DFT results

Crystal  Space group  Case  Theory  Remark  Result
K2Li2HfSe4  C2/m  -  HSE  -  V/N 24 Å3/atom
Be₂Si₂P₃As  Fmm2  P1 ordered phase, 67% dissimilar pairs  r²SCAN  -  V/N 17 Å3/atom
Zr₂C  P-3m1  -  PET-MAD-S 1.6 (machine-learned potential)  -  heat of formation -0.7 eV atom⁻¹
PuRh2Si2  I4/mmm  +1% biaxial strain in the (100) plane  r²SCAN  not the ground state  net magnetic moment μ 1.1 μ_B/atom
PdTeBr  C2/m  -  r2SCAN+rVV10  doubtful  direction-averaged hole mass mh (harmonic mean) 1.258 m_0
Ni₄Co₅  I4/mmm  -  EAM (force field)  -  single-crystal elastic constant C44 81.56 GPa; ν (Hill average) 0.318; longitudinal sound speed in the polycrystalline material 5.927 km s⁻¹; polycrystalline transverse sound velocity 3.063 km s⁻¹; Debye temperature derived from elastic moduli 448.1 K
Tl2NbBr2I4  I4/mmm  -  PBEsol+DMFT  -  maximum dynamically screened moment of a d shell in the paramagnetic state 0.981 μ_B; largest instantaneous d-shell magnetic moment 1.734 μ_B
Nb₂Ti  Cmcm  -  HSE  -  calculated electronic band gap 0.0 eV
Ba2Mg2Sb3  C2/m  +1% uniaxial strain along [001]  PET-OMat-S (machine-learned potential)  -  V/N 35 Å3/atom
NbS₂  Pa-3  -  GFN1-xTB (tight binding)  doubtful: this method may have relaxed the cell to another structure than the given one  average DOS within approximately ±0.4 eV of the Fermi level 2.238 states/eV per atom; Voigt–Reuss–Hill shear modulus 18.69 GPa; aggregate Young's modulus Y (VRH) 51.84 GPa; structural energy difference relative to the P63/mmc form 8.99 meV per atom
KFeO3  Pm-3m  -  r²SCAN  -  average DOS within approximately ±0.2 eV of the Fermi level 0.316 states/eV per atom; spin polarization P close to the Fermi level -51.63 %; Voigt–Reuss–Hill shear modulus 97.01 GPa; aggregate Young's modulus Y (VRH) 234.8 GPa; single-crystal elastic constant C11 268.6 GPa; single-crystal elastic constant C44 94.88 GPa
Zn₂Hg₃S₂Te₃  Imm2  -  BEEF-vdW  -  V/N 30 Å3/atom
epsilon-Fe2N-type W₂C  -  uniaxial strain ε = +1.6% along [0001]  GGA-PBEsol  -  average DOS within approximately ±0.2 eV of the Fermi level 0.590 states/eV per atom; ΔE vs. the undeformed cell 3.403 meV per atom; uniaxial stress (tension positive) 5.437 GPa
AuMgCa₂N  P4/mmm  -  SevenNet-l3i5 (machine-learned potential)  without LO-TO splitting  highest optical phonon frequency at Γ 568 cm⁻¹
BaSrAl4O4Se4  C222  -  MACE-MPA-0 (machine-learned potential)  -  heat of formation -2.0 eV atom⁻¹
Ti₄TaHf₃  P4/mmm  -  MACE-MPA-0 (machine-learned potential)  without LO-TO splitting  highest optical phonon frequency at Γ 216 cm⁻¹